Calculated properties

According to GGA-PBE, BrFNa$_2$ (P4/mmm, no. 123) (remark: doubtful: the cell and its end members may not have kept one structure) has a ΔH$_{mix}$ relative to NaF (Fm-3m) and NaBr (Fm-3m) of 192.9 meV atom⁻¹.